DFT results

| formula | case | theory | remark | vertical emission energy if radiative (electron capture at charge +1) [eV] | vertical photoionization energy (electron release from charge 0) [eV] |
|---|---|---|---|---|---|
| m-HfO2 | hafnium-site vanadium, spin-polarized, total moment 0 μB at charge state +1 and 1 μB at charge state 0 | DD-r²SCAN | such values missed their lab check | 3.47 | 5.79 |